DFT results

## 2H-barium nickelate
r2SCAN+U results
modulus of hydrostatic compression: 97.8 GPa

## ordered Mg7In0.5Ga0.5 in P4/mmm
r²SCAN results
In 5s projected DOS at the Fermi level (states/eV per In atom): 0.066
In 5p projected DOS at the Fermi level (states/eV per In atom): 0.53
Ga 4s projected DOS at the Fermi level (states/eV per Ga atom): 0.052
Ga 4p projected DOS at the Fermi level (states/eV per Ga atom): 0.59

## C5H10Cl2CuN4 in P-1
r2SCAN+rVV10 results
local magnetic moment on Cu: 0.60 Bohr magnetons

## Ti12Zn3Sn in Pmmm, 119Sn Mössbauer spectrum
r²SCAN results
tin isomer shift referenced to SnO2 or CaSnO3: 1.55 mm/s
Mössbauer quadrupole splitting of tin: -0.14 mm/s
EFG tensor eigenvalue Vzz for Sn: 1.64 ×10²¹ V/m²
Sn-site field-gradient asymmetry parameter: 0.27

## Ga5 Ir4 Pt1 in P4/mmm
r²SCAN results
remark: metallic, and in good metals electrons carry most of the heat
Pugh's ratio B/G: 3.83
longitudinal sound velocity: 4.48 km/s
transverse sound velocity: 1.97 km/s
average speed of sound: 2.23 km/s
Debye temperature TD: 274 K
κL,min: 0.80 W/m-K

## Cl9 P1 Re1 in P-1
r2SCAN+rVV10 results
rigidity modulus: 8.0 GPa
elastic modulus: 20.2 GPa
Poisson's ratio (μ): 0.27
calculated density: 3.27 g/cm³
modulus of hydrostatic compression: 14.5 GPa
universal elastic anisotropy index: 0.60

## Cu1 Pd14 Ta1 in P4/mmm
r²SCAN results
average volume of tantalum atoms by Bader partitioning: 12.4 Å3
average volume of palladium atoms by Bader partitioning: 15.3 Å3
average volume of copper atoms by Bader partitioning: 11.3 Å3

## O6 Pd1 Rh1 Te1 in P-31c
r²SCAN results
average volume of palladium atoms by Bader partitioning: 13.4 Å3
average volume of rhodium atoms by Bader partitioning: 11.1 Å3
average volume of tellurium atoms by Bader partitioning: 8.9 Å3
average volume of oxygen atoms by Bader partitioning: 11.4 Å3

## C7H9CuMo3N5O10 in P2_1/m
r2SCAN+rVV10 results
computed band gap: 1.4 eV

## O5 Sr2 U1 in P2_1/c
r²SCAN results
rigidity modulus: 39.3 GPa
elastic modulus: 104 GPa
Poisson's ratio (μ): 0.32
calculated density: 6.30 g/cm³
modulus of hydrostatic compression: 96.4 GPa
universal elastic anisotropy index: 0.50
lab value: density 6.08 g/cm³ (294.65 K)

## Ca1 Cs1 Cu1 F6 in Imma
r²SCAN results
number of electrons in occupied 5p states per Cs atom: 6.0
VBM-referenced center of mass of the occupied Cs 5p partial DOS: -4.55 eV
number of electrons in occupied 3d states per Cu atom: 8.7
VBM-referenced center of mass of the occupied Cu 3d partial DOS: -3.27 eV
number of electrons in occupied 2p states per F atom: 5.7
VBM-referenced center of mass of the occupied F 2p partial DOS: -1.76 eV

## Ag1 S1 Te1 Y1 in P2_1
HSE06 results
computed minimum direct band gap: 1.48 eV
computed band gap including spin-orbit coupling: 1.38 eV
computed spin-orbit-corrected direct band-gap energy: 1.41 eV

## cobalt diarsenide in Pnnm
r²SCAN results
magnitude of the As quadrupole coupling constant: 113 MHz
highest-frequency As NQR line: 57.1 MHz

## Cu1 F6 Os1 in P-31c
r2SCAN+U results
absolute value of the spin moment μS at the Cu site (SOC included): 0.23 Bohr magnetons
absolute value of the spin moment μS at the Os site (SOC included): 1.27 Bohr magnetons
total spin magnetic moment with spin-orbit coupling: 2.90 μB per formula unit

## Ba1 Ir1 Sb1 in P2_13
r2SCAN+rVV10 results
volume-specific absorption cross-section σ_abs/V of a small sphere in H₂O (400–700 nm): 19 μm²/μm³
volume-specific absorption cross-section σ_abs/V of a small sphere in H₂O (700–1350 nm): 6.2 μm²/μm³

## C1 Ca2 I2 N2 in C2/m
r2SCAN+SOC results
Eg (r2SCAN+SOC): 4.21 eV